GaBP2 [P3m1], +1% biaxial strain in the (0001) plane by PBE → E_strain 2.451 meV/atom, mean in-plane stress (negative in compression) 2.386 GPa
trigonal intermetallic Pt₂Al₃ [No. 164], +1% strain applied along the [0001] axis by MACE-MPA-0 (machine-learned potential) → E_strain 0.925 meV/atom, stress along the uniaxial loading direction (positive for tension) 1.819 GPa
2H-AlN, (0001) in-plane biaxial strain of -2.25%, no out-of-plane cell relaxation by MEAM (force field) → E_strain 18.67 meV/atom, mean in-plane stress (negative in compression) -13.47 GPa
tetragonal barium copper sulfide (BaCu₂S₂) [No. 139], +3% (001) biaxial strain by AM05 → E_strain 12.19 meV/atom, mean in-plane stress (negative in compression) 3.325 GPa
rhombohedral indium gallium nitride (InGaN₂) [No. 166], (0001) in-plane biaxial strain of -3%, no out-of-plane cell relaxation by PET-OMat-S (machine-learned potential) → E_strain 30.45 meV/atom, mean in-plane stress (negative in compression) -15.56 GPa
D022 TiAl₃ [No. 139], +1.5% (001) biaxial strain by EAM (force field) (remark: doubtful: it relaxed to a cell whose proportions differ from the given one's by over 8%) → E_strain 3.320 meV/atom, mean in-plane stress (negative in compression) 2.036 GPa
B2NAs [P-4m2], +2% biaxial strain in the (001) plane, other dimensions held by GFN1-xTB (tight binding) → E_strain 11.77 meV/atom, mean in-plane stress (negative in compression) 9.364 GPa
zinc-blende ZnSe [No. 216], +1% strain applied along the [111] axis by PBE → E_strain 0.789 meV/atom, stress along the uniaxial loading direction (positive for tension) 0.998 GPa
SiSn [P-6m2], -1.6% biaxial strain in the (0001) plane by r2SCAN → E_strain 7.060 meV/atom, mean in-plane stress (negative in compression) -2.681 GPa
cubic Cu [No. 225], +3% strain applied along the [111] axis by EAM (force field) → E_strain 6.167 meV/atom, stress along the uniaxial loading direction (positive for tension) 5.530 GPa
hexagonal La2O3 [P-3m1], -2.4% biaxial strain in the (0001) plane by PET-OMat-S (machine-learned potential) → E_strain 13.48 meV/atom, mean in-plane stress (negative in compression) -5.572 GPa
zinc-blende InP [No. 216], -1.5% (001) biaxial strain by LDA → E_strain 3.396 meV/atom, mean in-plane stress (negative in compression) -1.484 GPa
hexagonal molybdenum phosphide (MoP) [No. 187], +1.5% (101̄0) biaxial strain by PET-OMat-S (machine-learned potential) → E_strain 9.193 meV/atom, mean in-plane stress (negative in compression) 6.727 GPa
trigonal SrGaGeH [No. 156], +1.5% (0001) biaxial strain by LDA → E_strain 4.092 meV/atom, mean in-plane stress (negative in compression) 2.285 GPa
rhombohedral Sr₂NH [No. 166], -1.2% strain applied along the [112̄0] axis by vdW-DF-cx → E_strain 0.888 meV/atom, stress along the uniaxial loading direction (positive for tension) -1.223 GPa
fcc Al, +1.6% (111) biaxial strain by EAM (force field) → E_strain 3.310 meV/atom, mean in-plane stress (negative in compression) 2.011 GPa
SiGe [P-6m2], +1.2% biaxial strain in the (0001) plane by PBE → E_strain 3.654 meV/atom, mean in-plane stress (negative in compression) 2.160 GPa
ceria (CeO2) [Fm-3m], +1.5% biaxial strain in the (001) plane by SevenNet-l3i5 (machine-learned potential) → E_strain 6.625 meV/atom, mean in-plane stress (negative in compression) 5.108 GPa
3R-AgInO₂, +1.5% (0001) biaxial strain by PBE → E_strain 3.268 meV/atom, mean in-plane stress (negative in compression) 2.559 GPa
trigonal SiC [No. 156], -1.5% (0001) biaxial strain by PBE+D3(BJ) → E_strain 8.692 meV/atom, mean in-plane stress (negative in compression) -8.970 GPa
tetragonal Al₂AsSb [No. 115], (001) in-plane biaxial strain of +2%, no out-of-plane cell relaxation by PBEsol+SOC → E_strain 8.420 meV/atom, mean in-plane stress (negative in compression) 2.532 GPa
CaC2 [I4/mmm], +1.6% biaxial strain in the (100) plane by PET-OMAD-S (machine-learned potential) → E_strain 4.335 meV/atom, mean in-plane stress (negative in compression) 2.705 GPa
L12 MgAg₃ [No. 221], -2.4% (001) biaxial strain by PBEsol (remark: doubtful) → E_strain 4.444 meV/atom
rock-salt BaTe, +2% (110) biaxial strain by PET-OMat-S+D3(BJ) (machine-learned potential) → E_strain 5.804 meV/atom, mean in-plane stress (negative in compression) 1.063 GPa
cubic potassium telluride (K₂Te) [No. 225], -1% (001) biaxial strain by r2SCAN → E_strain 0.797 meV/atom, mean in-plane stress (negative in compression) -0.264 GPa
CdAs2 [I4122], -2.4% biaxial strain in the (001) plane, other dimensions held by PBEsol → E_strain 9.205 meV/atom, mean in-plane stress (negative in compression) -2.427 GPa
rhombohedral AlBN₂ [No. 160], (112̄0) in-plane biaxial strain of -3%, no out-of-plane cell relaxation by PET-OMAD-S (machine-learned potential) → E_strain 31.82 meV/atom, mean in-plane stress (negative in compression) -22.15 GPa
hawleyite (CdS), +1.5% (001) biaxial strain by Stillinger-Weber (force field) → E_strain 4.038 meV/atom, mean in-plane stress (negative in compression) 1.702 GPa
trigonal scandium indium nitride (ScInN₂) [No. 156], -1% (0001) biaxial strain by PET-MAD-S 1.6 (machine-learned potential) → E_strain 1.741 meV/atom, mean in-plane stress (negative in compression) -1.914 GPa
tetragonal Si₂GeSn [No. 115], -1% (001) biaxial strain by GFN1-xTB (tight binding) → E_strain 1.415 meV/atom, mean in-plane stress (negative in compression) -0.861 GPa
L12 YPt₃, (001) in-plane biaxial strain of +2%, no out-of-plane cell relaxation by PET-OMAD-S (machine-learned potential) → E_strain 15.30 meV/atom, mean in-plane stress (negative in compression) 7.143 GPa
orthorhombic tin silicide (SnSi₃) [No. 42], (001) in-plane biaxial strain of +1%, no out-of-plane cell relaxation by LDA → E_strain 2.465 meV/atom, mean in-plane stress (negative in compression) 1.580 GPa